| Compound | Symmetry | Functional | Remark | Result |
|---|---|---|---|---|
| orthorhombic Cu1 Ir2 Tm2 | #71 | r²SCAN | - | volumetric mass density 13.94 g/cc; formation energy with respect to competing phases 25 meV/atom; DOS at EF 0.50 per eV per atom |
| orthorhombic Ba8 Mn8 O23 | #38 | r2SCAN+U | - | cell volume per atom 13.7 Å³/atom |
| tetragonal Ag1 Hg2 | #140 | r2SCAN+rVV10 | - | total magnetic moment per atom 0.00 μ_B/atom |
| rhombohedral Cl6 Li3 Sm1 | #146 | r2SCAN+rVV10 | 4f moments left out | total magnetic moment per atom 0.00 μ_B/atom |